Simulation summary

formula & symmetry & case & theory & remark & result \\
\hline
Co$_{3}$NiSi$_{4}$ & R3, rhombohedral & - & GFN1-xTB (tight binding) & - & volume 11.7 Å³ per atom \\
boron nitride (BN) & P-6m2, hexagonal & (0001) in-plane biaxial strain of +1.5% & LDA & doubtful: the k-points may have missed a band edge, or a crossing of bands & electron effective mass 0.74 m₀ \\